formula, symmetry, case, functional, remark, result
Yb2Sn, P63/mmc, "neutral Sn-on-Yb antisite (11-fold site), 36-atom cell", DFT (r2SCAN), -, "avg. 1NN radial relaxation around the defect (+ outward, − inward) -0.075 Å; maximum host-atom displacement 0.148 Å"
Sr2NiCuSb2, P-6m2, -, DFT-LDA, doubtful, average DOS within approximately ±0.4 eV of the Fermi level 0.450 states/eV per atom
SnZnO2, P-1, "(001) face, 22.2 Å thick layer", DFT (r2SCAN), -, valence band maximum below the vacuum level 5.4 eV
Y5Bi4S, I4/m, "neutral missing bismuth atom, cell size N_atoms = 30", DFT (PBEsol), -, average DOS within approximately ±0.4 eV of the Fermi level 0.360 states/eV per atom
Ti2Ru, I4/mmm, -, hybrid DFT (HSE06), -, calculated energy band gap 0.0 eV
Mg2Ag3In, P-3m1, "(11-20) face, 9.4 Å thick layer", DFT-LDA, -, electron work function 4.3 eV
Pd2TeSe6, P-31m, "(0001) surface, 14.5 Å film", DFT (PBEsol), -, average DOS within approximately ±0.2 eV of the Fermi level 0.443 states/eV per atom
MgSc3In, Cmcm, -, DFT (r2SCAN), -, average DOS within approximately ±0.2 eV of the Fermi level 1.150 states/eV per atom
Ta4V5WC5, P3m1, -, PET-OMAD-S (machine-learned potential), -, enthalpy of formation -0.5 eV/atom
GaAlPSb, Cm, "(010) surface, 10.2 Å film", HISS, -, E_vac − E_CBM 3.8 eV
Co6BGe2, P-62m, "Ga substituting for Ge, 1 in 6", hybrid DFT (HSE06), doubtful: it includes the strain energy of another functional's geometry, energy of substitution -1.0 eV
Nb7Mo, I4/mmm, "(100) surface, 6.9 Å film", DFT (PBEsol), -, electron work function 4.7 eV
1T-HfTe2, -, "silver incorporated on the hafnium sublattice, 1 in every 9 substituted", HSE12s, -, average DOS within approximately ±0.4 eV of the Fermi level 0.254 states/eV per atom
LiZnCl3, Cmc2_1, "atomically thin sheet, 2 layers thick", GLLB-SC, -, electron effective mass m* 0.52 m₀
PdAl5, I4/mcm, "In substituting for Pd, 1 in 8", DFT (PBEsol), -, average DOS within approximately ±0.4 eV of the Fermi level 0.270 states/eV per atom
LaIrAl2, R3m, "(11-20) face, 6.5 Å thick layer", DFT (r2SCAN), -, average DOS within approximately ±0.2 eV of the Fermi level 0.678 states/eV per atom
hexagonal YH3O3, -, "(10-10) face, 10.8 Å thick layer", DFT-LDA, doubtful: the cell isn't fully relaxed, valence band maximum below the vacuum level 5.8 eV
La5Ru2Sn, Fmmm, "yttrium incorporated on the lanthanum sublattice (4-fold site), 1 in every 20 substituted", DFT (PBEsol), -, unit-cell edge length a 11.17 Å; b-axis lattice constant 11.19 Å; lattice constant c 13.95 Å; mean dopant–neighbour distance over the 4 closest atoms 3.039 Å; relative change in volume per atom -0.346 %
HgTe, P3_221, "arsenic incorporated on the mercury sublattice, 1 in every 12 substituted", DFT (r2SCAN), -, unit-cell edge length a 4.517 Å; lattice constant c 10.58 Å; mean dopant–neighbour distance over the 2 closest atoms 2.736 Å; relative change in volume per atom -3.494 %
SnPb7S2Se2Te4, I4mm, -, DFT (PBEsol), -, enthalpy of formation -0.4 eV/atom
TiIr2Ga, P4/mmm, -, HISS, -, average DOS within approximately ±0.4 eV of the Fermi level 0.264 states/eV per atom
V3Cr2, I4/mmm, -, DFT (PBEsol), -, minimum optical phonon frequency ω_min at the Γ point (imaginary modes negative) 81.18 cm-1
stannite Cu2CdGeSe4, I-42m, "ruthenium incorporated on the copper sublattice, 25% Ru doping", DFT (r2SCAN), -, unit-cell edge length a 5.786 Å; lattice constant c 11.31 Å; mean dopant–neighbour distance over the 4 closest atoms 2.379 Å; relative change in volume per atom 2.518 %
ScGa3Al3N7, R3m, "zinc incorporated on the gallium sublattice (site 2 of 3), 16.7% Zn doping", WC, "doubtful: the moment doesn't fit the electron count, so bands are partly filled on this k-mesh", total spin moment per cell 0.707 Bohr magnetons; largest atomic spin magnetic moment 0.302 Bohr magnetons